DFT results

Formula; Symmetry; System; Functional; Remark; Highest power factor over relaxation time (with a coefficient of at least 100 microvolt per K, 300 K) [×10¹⁰ W/(m K² s)]
Li2CeN2; #164; valence-band holes; r2SCAN + SOC; The undoped crystal's own electrons and holes change the coefficient by 10 μV/K or more up to 10¹⁸ per cm³ at 900 K, and the second set's often at heavier doping and lower temperature too. Those values hang on the gap, and on giving electrons and holes the same relaxation time. r2SCAN usually makes a gap too narrow. HSE06 gives these bands a gap of 2.68 eV; 8.4
BaSr2S3; P-3m1; holes; r2SCAN + SOC; -; 12